[MACE-MPA-0 (machine-learned potential)] strontium aluminum zirconium oxide SrAl₂ZrO₆ [P4/mmm]: volume = 10.3 Å³ per atom
[r2SCAN] Hf2Nb3N5 [R-3m]: density of states within about 0.2 eV of the Fermi energy = 0.387 states/eV per atom